Calculated properties

Q: What does r²SCAN give for Ga2Ni5Sb (I4/mmm, #139)?
A: The magnitude of C_Q(Sb) is 53.2 MHz and the highest-frequency Sb NQR line is 16.0 MHz.

Q: What does r²SCAN+rVV10 give for GeKLaSe4 (P2_1, #4)?
A: The magnitude of C_Q(La) is 33.8 MHz, the highest-frequency La NQR line is 7.09 MHz, the germanium electric field gradient (V_zz) is -2.27 ×10²¹ V/m², the EFG asymmetry parameter η at the Ge site is 0.61, the magnitude of C_Q(Ge) is 10.8 MHz and the highest-frequency Ge NQR line is 1.74 MHz.

Task: estimate the r²SCAN result for CaCuZnSi2 (I-4m2).
Answer: magnitude of C_Q(Cu) 9.76 MHz, highest-frequency Cu NQR line 4.88 MHz, zinc electric field gradient (V_zz) -2.59 ×10²¹ V/m², EFG asymmetry parameter η at the Zn site 0.00, magnitude of C_Q(Zn) 7.65 MHz and highest-frequency Zn NQR line 2.29 MHz

Q: What does r²SCAN give for CoCuNi2 (Pmmm, #47)?
A: The magnitude of C_Q(Ni) is 5.21 MHz, the highest-frequency Ni NQR line is 2.76 MHz, the copper electric field gradient (V_zz) is -0.44 ×10²¹ V/m², the EFG asymmetry parameter η at the Cu site is 0.27, the magnitude of C_Q(Cu) is 2.32 MHz and the highest-frequency Cu NQR line is 1.17 MHz.

Q: What does r²SCAN give for La8RuGa2 (C2/m)?
A: The magnitude of C_Q(Ga) is 15.4 MHz and the highest-frequency Ga NQR line is 8.11 MHz.

Q: What does r²SCAN give for Ca2Cu7Zn (P-4m2, #115)?
A: The magnitude of C_Q(Zn) is 4.59 MHz and the highest-frequency Zn NQR line is 1.38 MHz.

Q: What does r²SCAN+rVV10 give for Cl6CsOs (R-3m, #166)?
A: The magnitude of C_Q(Cl) is 37.7 MHz and the highest-frequency Cl NQR line is 18.8 MHz.

Task: estimate the r²SCAN result for BaLaN4 (C2, #5).
Answer: magnitude of C_Q(La) 47.0 MHz and highest-frequency La NQR line 10.0 MHz

Q: What does r²SCAN give for GaO2Pt (R-3m, #166)?
A: The magnitude of C_Q(O) is 3.66 MHz and the highest-frequency O NQR line is 1.10 MHz.

Task: estimate the r²SCAN result for double perovskite DyO6RuSr2.
Answer: magnitude of C_Q(Ru) 5.72 MHz and highest-frequency Ru NQR line 1.54 MHz

Q: What does r²SCAN give for AlBiCu2S4 (I-42m, #121)?
A: The magnitude of C_Q(Cu) is 2.24 MHz, the highest-frequency Cu NQR line is 1.12 MHz, the aluminum electric field gradient (V_zz) is -1.01 ×10²¹ V/m², the EFG asymmetry parameter η at the Al site is 0.00, the magnitude of C_Q(Al) is 3.57 MHz and the highest-frequency Al NQR line is 1.07 MHz.

Q: What does r²SCAN+rVV10 give for Cs3NbOS3 (R3m, #160)?
A: The magnitude of C_Q(Nb) is 4.07 MHz, the highest-frequency Nb NQR line is 0.679 MHz, the oxygen electric field gradient (V_zz) is -0.89 ×10²¹ V/m², the EFG asymmetry parameter η at the O site is 0.00, the magnitude of C_Q(O) is 0.553 MHz and the highest-frequency O NQR line is 0.166 MHz.

Q: What does r²SCAN+U give for Am3MnNaO12Ti3 (P1, #1)?
A: The magnitude of C_Q(Mn) is 7.50 MHz and the highest-frequency Mn NQR line is 2.14 MHz.

Task: estimate the r²SCAN result for Cu2InYb2 (P4/mbm, #127).
Answer: magnitude of C_Q(In) 155 MHz and highest-frequency In NQR line 25.9 MHz

Q: What does r²SCAN give for NpO6ScSr (P-31c, #163)?
A: The magnitude of C_Q(Sc) is 10.4 MHz, the highest-frequency Sc NQR line is 2.23 MHz, the neptunium electric field gradient (V_zz) is 28.0 ×10²¹ V/m², the EFG asymmetry parameter η at the Np site is 0.00, the oxygen electric field gradient (V_zz) is 2.88 ×10²¹ V/m² and the EFG asymmetry parameter η at the O site is 0.12.

Q: What does r²SCAN give for Zr2TaIn (P4/mmm)?
A: The magnitude of C_Q(Ta) is 1905 MHz, the highest-frequency Ta NQR line is 408 MHz, the indium electric field gradient (V_zz) is -4.94 ×10²¹ V/m², the EFG asymmetry parameter η at the In site is 0.00, the magnitude of C_Q(In) is 92.2 MHz and the highest-frequency In NQR line is 15.4 MHz.

Q: What does r²SCAN give for MgO3Zn2 (Immm, #71)?
A: The magnitude of C_Q(Zn) is 0.614 MHz and the highest-frequency Zn NQR line is 0.170 MHz.

Task: estimate the r²SCAN result for Co2NiSi2 (P4/mbm).
Answer: magnitude of C_Q(Ni) 15.2 MHz, highest-frequency Ni NQR line 7.59 MHz, silicon electric field gradient (V_zz) -2.34 ×10²¹ V/m² and EFG asymmetry parameter η at the Si site 0.69

Task: estimate the r²SCAN result for Hf6InZr (Amm2, #38).
Answer: magnitude of C_Q(In) 42.0 MHz and highest-frequency In NQR line 6.88 MHz

Q: What does r²SCAN give for AuCa2NRu (P4/mmm, #123)?
A: The magnitude of C_Q(Ru) is 277 MHz, the highest-frequency Ru NQR line is 83.0 MHz, the nitrogen electric field gradient (V_zz) is -5.49 ×10²¹ V/m², the EFG asymmetry parameter η at the N site is 0.00, the magnitude of C_Q(N) is 2.71 MHz and the highest-frequency N NQR line is 2.03 MHz.

Task: estimate the r²SCAN result for F6K2Zr (C2/c, #15).
Answer: magnitude of C_Q(Zr) 44.9 MHz and highest-frequency Zr NQR line 12.2 MHz

Q: What does r²SCAN give for InO4Sb (I4_1md, #109)?
A: The magnitude of C_Q(Sb) is 172 MHz and the highest-frequency Sb NQR line is 51.2 MHz.

Q: What does r²SCAN+U give for åkermanite-type Ba2CoGe2O7?
A: The magnitude of C_Q(Co) is 53.8 MHz, the highest-frequency Co NQR line is 11.5 MHz, the germanium electric field gradient (V_zz) is 8.74 ×10²¹ V/m², the EFG asymmetry parameter η at the Ge site is 0.73, the magnitude of C_Q(Ge) is 41.4 MHz and the highest-frequency Ge NQR line is 6.60 MHz.

Task: estimate the r²SCAN+rVV10 result for Cl4K2LiRb (Cmcm, #63).
Answer: magnitude of C_Q(K) 0.984 MHz, highest-frequency K NQR line 0.518 MHz, lithium electric field gradient (V_zz) -0.027 ×10²¹ V/m², EFG asymmetry parameter η at the Li site 0.02, magnitude of C_Q(Li) 0.026 MHz and highest-frequency Li NQR line 0.013 MHz

Task: estimate the r²SCAN+rVV10 result for GaNb2Te4 (C2/m, #12).
Answer: magnitude of C_Q(Nb) 27.8 MHz and highest-frequency Nb NQR line 4.47 MHz

Q: What does r²SCAN give for NaLaScNbO6 (C2/m)?
A: The magnitude of C_Q(La) is 70.4 MHz, the highest-frequency La NQR line is 14.7 MHz, the scandium electric field gradient (V_zz) is -0.109 ×10²¹ V/m², the EFG asymmetry parameter η at the Sc site is 0.93, the magnitude of C_Q(Sc) is 0.577 MHz and the highest-frequency Sc NQR line is 0.112 MHz.

Task: estimate the r²SCAN result for Cr3Cu2NbS8 (Pmna, #53).
Answer: magnitude of C_Q(Nb) 9.55 MHz and highest-frequency Nb NQR line 1.52 MHz

Q: What does r²SCAN+U give for spinel CdFe2O4 (Fd-3m)?
A: The magnitude of C_Q(O) is 0.478 MHz and the highest-frequency O NQR line is 0.137 MHz.

Q: What does r²SCAN give for Al8CoPd2 (C2/m, #12)?
A: The magnitude of C_Q(Pd) is 65.5 MHz and the highest-frequency Pd NQR line is 19.1 MHz.

Task: estimate the r²SCAN+U result for MgCr2O6 (C2/m).
Answer: magnitude of C_Q(Cr) 28.5 MHz and highest-frequency Cr NQR line 15.2 MHz

Q: What does r²SCAN give for Ag11CaZn (C2/m, #12)?
A: The magnitude of C_Q(Zn) is 14.1 MHz and the highest-frequency Zn NQR line is 4.17 MHz.

Q: What does r²SCAN give for BGeNb4 (P4/mcc, #124)?
A: The magnitude of C_Q(Ge) is 59.0 MHz, the highest-frequency Ge NQR line is 9.84 MHz, the boron electric field gradient (V_zz) is 1.24 ×10²¹ V/m², the EFG asymmetry parameter η at the B site is 0.00, the magnitude of C_Q(B) is 1.22 MHz and the highest-frequency B NQR line is 0.608 MHz.